Ca4O3 (R-3m) by rev-vdW-DF2 → total magnetic moment per atom 0.0 Bohr magnetons per atom
NbMn₂Co₄Al (P4/mmm) by r2SCAN → total magnetic moment per atom 1.3 Bohr magnetons per atom